Calculated properties

Formula; Symmetry; Case; Theory; Remark; Result
LuTeH; P-6m2; (11-20) surface plane, 9.6 Å thick film; PBEsol; -; conduction band minimum below the vacuum level 3.4 eV
Co3Pt4Cu; P4/mmm; (110) surface, 5.7 Å film; r2SCAN; -; surface energy 2.1 J/m²
Ru3Rh3Co; R3m; (11-20) surface plane, 4.0 Å thick film; PBEsol; -; surface energy 2.9 J/m²
FeCo3; I4/mmm; (100) surface plane, 3.5 Å thick film; r2SCAN; -; surface energy 2.5 J/m²
ScGe2TaO8; I-4; W_Ta center, site fraction 1/4; r2SCAN; -; "net μ_spin per cell 1 Bohr magnetons; maximum local spin moment 0.596 Bohr magnetons"
rhombohedral double perovskite Ba2BiTaO6; -; Li_Bi center, site fraction 1/4; HSE06; doubtful; "net μ_spin per cell 0.252 Bohr magnetons; maximum local spin moment 0.071 Bohr magnetons"
WMoS2Te2; R3m; Br_S center (next to 3 Mo), site fraction 1/8; r2SCAN+rVV10; -; energy of substitution 1.0 eV
In2GaP2As; Cm; neutral V_In center (site 1 of 4), 36-site supercell, all Δμ = 0 relative to the elemental phases; r2SCAN; -; ΔEf 4.6 eV
Ba2Cu2CoO2SeS; Cmmm; -; HSE06; -; maximum local spin moment 2.626 Bohr magnetons
LaTa2N4; Cmcm; Y_La center, site fraction 1/6; r2SCAN; -; DOS within ~0.4 eV of EF 0.163 states/eV per atom
TaWS3Se; P1; P_Se center (next to 2 Ta and 1 W), site fraction 1/4; rVV10; -; energy of substitution 1.3 eV
Ta2Nb2Cr6CoNi; P2/m; -; BEEF-vdW; doubtful: the cells may be in different spin or electronic states, so their differences needn't come from the stated change; DOS within ~0.4 eV of EF 1.261 states/eV per atom